Calculated properties

Q: What does DFT-LDA give for CuOF (Pna21) (remark: doubtful)?
A: The atomic volume is 10.0 Å³ per atom.

Task: estimate the HSE06+D3 result for Ge2H2S3 (R-3) (biaxially strained by -0.75% in the (0001) plane).
Answer: atomic volume 21.6 Å³ per atom

Task: estimate the N12-SX result for AcBi2Li3 (P-3m1).
Answer: atomic volume 25.2 Å³ per atom

Q: What does optB88-vdW give for AgAl2S4 (P-42m) (biaxially strained by +0.5% in the (001) plane)?
A: The atomic volume is 22.5 Å³ per atom.